First-principles data

Q: What does r²SCAN give for hexagonal RbSc3S4 [P63/mmc, No. 194]?
A: The mean atomic volume is 20.8 Å³/atom.

Q: What does r²SCAN give for rhombohedral Zr2ZnAl3 [R-3m, No. 166]?
A: The mean atomic volume is 17.2 Å³/atom.

Task: estimate the r²SCAN result for Os2Ir [Cmcm].
Answer: mean atomic volume 14.1 Å³/atom

Q: What does r²SCAN+rVV10 give for cation-ordered wurtzite Zn3WN4?
A: The mean atomic volume is 12.1 Å³/atom.